Computed values

orthorhombic TaV2Cr4Mo in No. 47 was studied in DFT-r2SCAN, where its density equals 9.285 g/cm³, its mean distance to the nearest neighbour equals 2.552 Å, its lattice constant a equals 4.165 Å, its lattice constant b equals 4.226 Å, its lattice constant c equals 5.962 Å and its mean distance from the V site to its 8 nearest neighbours equals 2.574 Å.

Within DFT-r2SCAN, triclinic Zr4ZnCdS in No. 2 is found to have a density of 6.646 g/cm³, a mean distance to the nearest neighbour of 2.542 Å, a lattice constant a of 6.138 Å, a lattice constant b of 7.136 Å, a lattice constant c of 7.196 Å and a mean distance from the S site to its 6 nearest neighbours of 2.515 Å.

tetragonal PbZnS2 in No. 122 was studied in DFT-r2SCAN, where its density equals 5.909 g/cm³, its mean distance to the nearest neighbour equals 2.477 Å, its lattice constant a equals 6.721 Å, its lattice constant c equals 8.379 Å and its mean distance from the S site to its 2 nearest neighbours equals 2.336 Å.

In2Si2O7 in Fd-3m (+2% biaxial strain in the (001) plane) was studied in DFT-HSE06, where its density equals 6.162 g/cm³, its mean distance to the nearest neighbour equals 1.875 Å, its shortest distance from Si to its first shell of neighbours equals 1.799 Å, its longest distance from Si to its first shell of neighbours equals 1.832 Å and its strain normal to the (001) plane equals -1.323 %. Measurements on unstrained In2Si2O7 (C2/m) find a density of 5112 kg/m³, or 5.112 g/cm³.